First-principles data

crystal  case  method  remark  initial-state O 1s core-level binding energy shift relative to the O average in the defect-free film [eV]  O 1s binding energy shift in the initial-state approximation, relative to the same atom without the defect [eV]
InGaZnO4 (amorphous, quench rate = 270 K/ps)  O atom (bonded to 3 In; 3.78 Å from the defect) at an O vacancy (charge 0; the missing O was bonded to 2 In and 1 Ga; nearest metals Ga at 1.7 Å, In at 2.0 Å, In at 2.5 Å, Zn at 2.9 Å and In at 3.0 Å)  r2SCAN meta-GGA  not checked against measurements; a learned potential made the glass; with the core hole its sign may differ  -0.33  0.14